Calculated properties

crystal & space group & system & functional & result \\
\hline
monoclinic HfO2 & - & tellurium substituting for oxygen, charge -1, spin 1/2, on the O site with 3 Hf at a mean 2.08 Å, about C1 symmetry, nucleus: O with 4 Hf at 2.13 to 2.21 Å, 2.13 Å from the atom with the most spin & hybrid DFT (HSE06) & isotropic ¹⁷O hyperfine coupling a 0.95 MHz; axial ¹⁷O hyperfine coupling b (A∥ = a + 2b) -3.22 MHz; quadrupole coupling eQVzz/h of ¹⁷O -1.06 MHz; field-gradient asymmetry η 0.83; net spin on the atom (in its Voronoi cell) 0.043 electrons; net p spin on the atom (in its PAW sphere) 0.004 electrons \\
α-Al2O3 & R-3c & pair made of nitrogen substituting for oxygen and gallium substituting for aluminum, charge 0, spin 1/2, about C1 symmetry, nucleus: O with 4 Al at 1.87 to 2.03 Å, 2.69 Å from the atom with the most spin & DD-PBE0 on HSE06 geometries & isotropic ¹⁷O hyperfine coupling a -15.3 MHz; axial ¹⁷O hyperfine coupling b (A∥ = a + 2b) -6.76 MHz; quadrupole coupling eQVzz/h of ¹⁷O 2.41 MHz; net spin on the atom (in its Voronoi cell) 0.038 electrons \\